Calculated properties

We ran r2SCAN+rVV10 shifted to the HSE06 gap on Na2SrMgBi2 (space group Pmc21) and found that its refractive index at long wavelengths is 3.34, its electronic permittivity is 11.2, its refractive index at 589 nm is 4.15, its birefringence at long wavelengths is 0.111, its birefringence at 589 nm is 0.201 and its onset of direct absorption at 1 per μm is 0.70 eV.
When the nickel iridium selenide NiIrSe<sub>6</sub> (space group #2) is calculated with r2SCAN shifted to the HSE06 gap, the refractive index at long wavelengths is 3.59, the electronic permittivity is 12.9, the refractive index at 589 nm is 4.00, the birefringence at long wavelengths is 0.604, the birefringence at 589 nm is 1.245 and the onset of direct absorption at 1 per μm is 1.08 eV.
We ran r2SCAN+rVV10 shifted to the HSE06 gap on NaAsSe3 (space group P21) and found that its refractive index at long wavelengths is 2.93, its electronic permittivity is 8.60, its refractive index at 589 nm is 3.27, its birefringence at long wavelengths is 0.777, its birefringence at 589 nm is 0.651 and its onset of direct absorption at 1 per μm is 1.49 eV.
We ran r2SCAN+rVV10 shifted to the HSE06 gap on K2Zr7Cl18 (space group P-1) and found that its refractive index at long wavelengths is 2.63, its electronic permittivity is 6.91, its refractive index at 589 nm is 2.16, its birefringence at long wavelengths is 0.369, its birefringence at 589 nm is 0.169 and its onset of direct absorption at 1 per μm is 1.12 eV.
When the lead magnesium fluoride PbMgF<sub>4</sub> (space group #36) is calculated with r2SCAN shifted to the HSE06 gap, the refractive index at long wavelengths is 1.66, the electronic permittivity is 2.75, the refractive index at 589 nm is 1.68, the birefringence at long wavelengths is 0.027, the birefringence at 589 nm is 0.028 and the Abbe number is 46.
We ran r2SCAN+rVV10 shifted to the HSE06 gap on TiMoTe<sub>3</sub>F (space group #156) and found that its refractive index at long wavelengths is 3.65, its electronic permittivity is 13.3, its refractive index at 589 nm is 4.24, its birefringence at long wavelengths is 0.834, its birefringence at 589 nm is 1.088 and its onset of direct absorption at 1 per μm is 1.50 eV.
When the cesium bismuth magnesium selenide CsBiMgSe<sub>3</sub> (space group #11) is calculated with r2SCAN shifted to the HSE06 gap + SOC, the refractive index at long wavelengths is 2.64, the electronic permittivity is 6.95, the refractive index at 589 nm is 3.45, the birefringence at long wavelengths is 0.345, the birefringence at 589 nm is 1.190 and the onset of direct absorption at 1 per μm is 1.89 eV.
We ran r2SCAN+rVV10 shifted to the HSE06 gap on C<sub>8</sub>H<sub>7</sub>N<sub>3</sub>S<sub>2</sub> (space group #19) and found that its refractive index at long wavelengths is 2.12, its electronic permittivity is 4.48, its refractive index at 589 nm is 2.31, its birefringence at long wavelengths is 0.401, its birefringence at 589 nm is 0.574 and its Abbe number is 5.6.
We ran r2SCAN+rVV10 shifted to the HSE06 gap on the sodium cadmium indium telluride NaCd<sub>2</sub>InTe<sub>4</sub> (space group #121) and found that its refractive index at long wavelengths is 2.57, its electronic permittivity is 6.60, its refractive index at 589 nm is 2.96, its birefringence at long wavelengths is 0.001, its birefringence at 589 nm is 0.016 and its onset of direct absorption at 1 per μm is 1.87 eV.
We ran r2SCAN shifted to the HSE06 gap on the yttrium cadmium indium sulfide YCdInS<sub>4</sub> (space group #74) and found that its refractive index at long wavelengths is 2.42, its electronic permittivity is 5.87, its refractive index at 589 nm is 2.63, its birefringence at long wavelengths is 0.029, its birefringence at 589 nm is 0.046 and its onset of direct absorption at 1 per μm is 2.26 eV.
We ran r2SCAN+rVV10 shifted to the HSE06 gap on C<sub>12</sub>H<sub>6</sub>N<sub>2</sub>S<sub>4</sub> (space group #14) and found that its refractive index at long wavelengths is 2.17, its electronic permittivity is 4.72, its refractive index at 589 nm is 2.62, its birefringence at long wavelengths is 0.667, its birefringence at 589 nm is 1.177 and its onset of direct absorption at 1 per μm is 2.44 eV.
We ran r2SCAN+rVV10 shifted to the HSE06 gap on HgInSCl (space group R3m) and found that its refractive index at long wavelengths is 2.44, its electronic permittivity is 5.96, its refractive index at 589 nm is 2.83, its birefringence at long wavelengths is 0.067, its birefringence at 589 nm is 0.113 and its onset of direct absorption at 1 per μm is 1.93 eV.
We ran r2SCAN+rVV10 shifted to the HSE06 gap on Re<sub>2</sub>O<sub>4</sub>Cl<sub>5</sub> (space group #1) and found that its refractive index at long wavelengths is 2.02, its electronic permittivity is 4.07, its refractive index at 589 nm is 2.11, its birefringence at long wavelengths is 0.126, its birefringence at 589 nm is 0.175 and its onset of direct absorption at 1 per μm is 2.83 eV.
We ran r2SCAN+rVV10 shifted to the HSE06 gap on C<sub>22</sub>H<sub>18</sub> (space group #2) and found that its refractive index at long wavelengths is 1.80, its electronic permittivity is 3.23, its refractive index at 589 nm is 1.83, its birefringence at long wavelengths is 0.209, its birefringence at 589 nm is 0.245 and its Abbe number is 30.
We ran r2SCAN+rVV10 shifted to the HSE06 gap on In<sub>5</sub>As<sub>3</sub>S<sub>3</sub> (space group #25) and found that its refractive index at long wavelengths is 2.83, its electronic permittivity is 8.03, its refractive index at 589 nm is 3.10, its birefringence at long wavelengths is 0.036, its birefringence at 589 nm is 0.241 and its onset of direct absorption at 1 per μm is 1.24 eV.
We ran r2SCAN shifted to the HSE06 gap on RbS2AtO8 (space group C2/m) and found that its refractive index at long wavelengths is 1.71, its electronic permittivity is 2.92, its refractive index at 589 nm is 1.75, its birefringence at long wavelengths is 0.275, its birefringence at 589 nm is 0.312 and its Abbe number is 25.
We ran r2SCAN+rVV10 shifted to the HSE06 gap on C<sub>20</sub>H<sub>24</sub>N<sub>8</sub>O<sub>6</sub>S<sub>6</sub> (space group #2) and found that its refractive index at long wavelengths is 2.04, its electronic permittivity is 4.14, its refractive index at 589 nm is 2.00, its birefringence at long wavelengths is 0.384, its birefringence at 589 nm is 0.873 and its onset of direct absorption at 1 per μm is 0.87 eV.
When the potassium lanthanum yttrium telluride K<sub>2</sub>LaYTe<sub>4</sub> (space group #10) is calculated with r2SCAN+rVV10 shifted to the HSE06 gap, the refractive index at long wavelengths is 2.47, the electronic permittivity is 6.08, the refractive index at 589 nm is 2.76, the birefringence at long wavelengths is 0.163, the birefringence at 589 nm is 0.290 and the onset of direct absorption at 1 per μm is 2.69 eV.
We ran r2SCAN shifted to the HSE06 gap on RbInMo2O8 (space group P-3m1) and found that its refractive index at long wavelengths is 1.79, its electronic permittivity is 3.22, its refractive index at 589 nm is 1.83, its birefringence at long wavelengths is 0.038, its birefringence at 589 nm is 0.040 and its Abbe number is 32.
When LiMn<sub>3</sub>(HSeO<sub>3</sub>)<sub>6</sub>(SeO<sub>3</sub>)<sub>2</sub> (space group #148) is calculated with r2SCAN+U shifted to the HSE06 gap, the refractive index at long wavelengths is 1.83, the electronic permittivity is 3.37, the refractive index at 589 nm is 1.88, the birefringence at long wavelengths is 0.006, the birefringence at 589 nm is 0.004 and the Abbe number is 25.
We ran r2SCAN+rVV10 shifted to the HSE06 gap on Na2Ga2GeSe6 (space group Fdd2) and found that its refractive index at long wavelengths is 2.34, its electronic permittivity is 5.46, its refractive index at 589 nm is 2.49, its birefringence at long wavelengths is 0.025, its birefringence at 589 nm is 0.028 and its Abbe number is 11.
When RaRhF6 (space group R-3m) is calculated with r2SCAN shifted to the HSE06 gap, the refractive index at long wavelengths is 1.71, the electronic permittivity is 2.92, the refractive index at 589 nm is 1.80, the birefringence at long wavelengths is 0.068, the birefringence at 589 nm is 0.090 and the onset of direct absorption at 1 per μm is 2.31 eV.
We ran r2SCAN+U shifted to the HSE06 gap on the nickel rhodium niobium oxide NiRhNbO<sub>6</sub> (space group #102) and found that its refractive index at long wavelengths is 3.58, its electronic permittivity is 12.8, its refractive index at 589 nm is 2.67, its birefringence at long wavelengths is 0.303, its birefringence at 589 nm is 0.546 and its onset of direct absorption at 1 per μm is 1.15 eV.
We ran r2SCAN shifted to the HSE06 gap on the sodium lithium molybdenum oxide NaLiMoO<sub>4</sub> (space group #63) and found that its refractive index at long wavelengths is 1.84, its electronic permittivity is 3.38, its refractive index at 589 nm is 1.87, its birefringence at long wavelengths is 0.064, its birefringence at 589 nm is 0.068 and its Abbe number is 33.